Calculated properties

Formula; Space group; System; Functional; Remark; E_form [eV/atom]
ZrTe5; Cmcm; -; rev-vdW-DF2; -; -0.48
tetragonal In2GaN3; P-4m2, no. 115; -; GGA-PBEsol; -; -0.14
tetragonal Cu4S; P-421c, no. 114; -; r²SCAN; doubtful; 0.13
orthorhombic Pt5Al7; Amm2, no. 38; -; r²SCAN; -; -0.78
monoclinic ScAu6Zn; C2/m, no. 12; C2/m-ordered; HSE; doubtful: it includes the strain energy of another functional's geometry; -0.31
tetragonal Pd4AgAuSn2; P4/nmm, no. 129; -; DFT-LDA; doubtful: it includes the strain energy of another functional's geometry; -0.38
monoclinic YNiIn; C2/m, no. 12; -; GGA-PBEsol; -; -0.51
Au3Ga; Immm; -; optB86b-vdW; -; -0.09